Simulation summary

We ran r²SCAN on HSE06 geometries on a vacancy of Ga in zinc-blende GaAs (space group F-43m) (charge 0, spin 3/2, about C3v symmetry, nucleus: As with 4 Ga at 2.45 to 2.47 Å, 7.96 Å from the atom with the most spin, mean of 3 alike) (remark: the isotropic part lacks core polarization; in a test radical the isotropic part was over 25% off the all-electron value) and found that its isotropic ⁷⁵As hyperfine coupling a is 9.20 MHz and its axial ⁷⁵As hyperfine coupling b (A∥ = a + 2b) is 4.95 MHz.